First-principles data

At the DFT-PBEsol level, InAg [Pmma] shows a density of states within about 0.4 eV of the Fermi level of 0.282 states/eV per atom and an energy of mixing from Ag and In in the P63/mmc structure of -18.81 meV/atom.
According to DFT-PBEsol, U2CoPtSn [Pmc2_1] has a density of states within about 0.4 eV of the Fermi level of 2.068 states/eV per atom, a spin polarisation near the Fermi level of 53.48 % and a largest spin moment on one atom of 1.490 μB.
According to DFT-PBEsol, Ca2Cu3Ga [P6_3/mmc] has a density of states within about 0.4 eV of the Fermi level of 0.470 states/eV per atom.
At the TASK level, the neutral Vac_Ta defect (site 4 of 5) in Ta5VCN5 [P3m1] (48-site supercell) shows a density of states within about 0.4 eV of the Fermi level of 0.219 states/eV per atom.